Computed values

| compound | theory | energy relative to the starting structure [eV] |
|---|---|---|
| SiO2: α-quartz with 2 O and 2 H added, structure 67da8b | r2SCAN | -0.19 |
| BN: monolayer hexagonal BN with 2 O added, and 1 B and 2 N removed, structure 083fde | PBEsol | -2.38 |
| Ru: the Ru(0001) surface with 3 N and 3 H added, and 1 Ru removed, structure 9bd6d5 | r2SCAN | -1.54 |
| Si: silicon with 3 B, 1 N and 1 H added, and 3 Si removed, in charge state −2, structure 12bf53 | r2SCAN | -2.01 |
| AlN: AlN with 1 C added, and 1 Al and 2 N removed, in charge state +1, structure 9722b8 | PBEsol | -1.57 |
| ZrO2: monoclinic ZrO2 with 1 C, 1 N and 1 H added, and 1 O removed, structure fb5844 | r2SCAN | -2.87 |
| HfO2: monoclinic HfO2 with 3 C and 1 Ti added, and 1 Hf and 1 O removed, in charge state +2, structure ac08c7 | r2SCAN | -1.07 |
| SiC: 4H-SiC with 2 Al and 3 C added, and 2 Si removed, in charge state −1, structure bd415a | PBEsol | 0.66 |
| MgO: MgO with 3 N added, in charge state +1, structure f7b728 | PBEsol | 3.20 |
| Al2O3: α-Al2O3 with 1 C, 1 Mg and 2 H added, and 2 Al removed, in charge state +2, structure dee7e5 | PBEsol | -0.36 |
| ML MoS2 structure no. 354751 (additional atoms: 2 Mo, 1 Pd) | PBEsol | -3.05 |
| CdTe: CdTe with 1 As and 3 Se added, and 3 Te removed, in charge state +1, structure 2040f6 | PBEsol | 0.17 |
| Ge: germanium with 2 C added and 3 Ge removed, structure 0c2f40 | PBEsol | -0.07 |
| GaN: the GaN(10−10) surface with 1 B and 2 O added, and 1 N removed, structure 075ab1 | PBEsol | -0.05 |